formula & case & functional & remark & Al 2p3/2 core-electron binding energy shift (ΔCEBE) from Al attached to O and 2 C in gaseous (CH3)2AlOCH(CH3)2 [eV] \\
\hline
bare amorphous InGaZnO4 & Al atom (bonded to O and 2 C, and to O of the surface) of intact adsorbed AlMe2(OiPr), coverage 0.86 per nm² & HSE06 ΔSCF on r2SCAN+rVV10 geometries & not checked against measurements; one small patch, and a learned potential made the glass & -0.89 \\